With ωB97M-V/C-PCM//B3LYP-D4, we obtain for the aqueous oxidation of the Si-H bond of Si(SiH3)3-H (a cluster model of silicon) by H2O2 with HCl (extra explicit H2O: 3, etchant: 1 M and preassociated, oxidation: single-step) (remark: this method missed its lab check; probably too high, as this functional overestimates saddles with a long O-O bond) a Gibbs energy of the transition state relative to the separated reactants (Si-O forms, H-O forms, Si-H breaks, O-O breaks and H transfer, 25 °C) of 138.7 kJ/mol.